Calculations on a dilute Zr solute in epsilon-cobalt (space group P4₁32) with DFT-r2SCAN yield a heat of solution of Zr on Co's site of -0.29 eV, a heat of solution of Zr on Co's site at saturation of 0.66 eV and a change of volume by one atom of Zr on Co's site of 11.5 Å³.